Crystal	Symmetry	Case	Method	Remark	Result
Tl(10-10)/1L-Bi2Se3	-	-	r2SCAN+rVV10 with HSE06 band edges	this method failed a lab check: a barrier's change between two contacts, against spectra	φBn -0.992 eV
SrAu3Sc4O12	Im-3	197Au Mössbauer spectrum	r2SCAN	-	quadrupole splitting ΔEQ of Au -0.88 mm/s; principal EFG component Vzz at the Au site -7.28 ×10²¹ V/m²; EFG asymmetry parameter η at the Au site 0.96